DFT results

Compound & Space group & Case & observed & Functional & Remark & Result \\
\hline
anti-K2NiF4-type Sr₄P₂O & - & - & - & PBE & - & volume per atom 26.7 Å3/atom \\
TaNbN₂ & Imm2 & in the TaWN₂ lattice & - & r²SCAN & - & mean nearest-neighbour (NN) spacing 2.207 Å; average distance from the Nb site to its 6 nearest neighbors 2.211 Å \\
Hg₂PCl & R3m & - & - & PET-OMat-S (machine-learned potential) & - & volume per atom 30.0 Å3/atom \\
Pb₂TiSnO₆ & P4/mmm & in the Ba₂TiSnO₆ lattice & - & PBE0 & - & calculated lowest direct bandgap 3.778 eV \\
In₃GaSe₂S₂ & P3m1 & biaxially strained by -4.5% in the (0001) plane & - & HSE06@PBE & - & calculated lowest direct bandgap 1.894 eV \\
GeSi₅ & P2/m & pressure: 2 GPa & - & LDA & doubtful & electron effective mass m* 0.26 m0 \\
NbOCl₃ & P4₂/mnm & pressure: 1.5 GPa & - & HSE06@PBE & - & calculated VBM–CBM gap 3.95 eV \\
rhombohedral Sb & R3̄m & +2% uniaxial deformation along [112̄0] & unstrained Sb (hex, R-3m): density 6.697 g/cm³; unstrained Sb (trigonal, R-3m): a = 4.307, c = 11.273 Å & PBEsol & - & a 4.326 Å; lattice parameter c 10.97 Å; calculated density 6.732 g/cc; mean nearest-neighbour (NN) spacing 2.919 Å; shortest Sb–neighbor distance in the first coordination shell 2.919 Å; longest Sb bond length in the first coordination shell 3.305 Å \\